Simulation summary

Compound & Space group & Functional & Result \\
\hline
Dy$_2$GeO$_5$ & C2/c & r²SCAN & distance to the next valence band 0.08 eV \\
La2Pd2Ga3 & C2/m & r²SCAN & shear modulus 26.2 GPa; Young's modulus 71.2 GPa; Poisson ratio 0.36; density 7.98 g/cm³; hydrostatic bulk modulus 79.9 GPa; universal anisotropy index 1.8 \\